DFT results

r²SCAN ΔSCF run on cubic indium phosphide (space group F-43m, cubic), complex of antisite P on the In sublattice and O at the P position (PIn–OP), charge +3, atom: P with 1 O at 1.52 Å and 3 P at 2.25 Å, part of the defect (remark: such values missed their lab check, which had only other elements; one k-point can split like atoms by about 0.3 eV) finished: core-level P 2p binding-energy shift (relative to the perfect crystal) = 4.20 eV, initial-state part of the P 2p shift (relative to the perfect crystal) = 3.64 eV, final-state (screening) part of the P 2p shift (relative to the perfect crystal) = 0.56 eV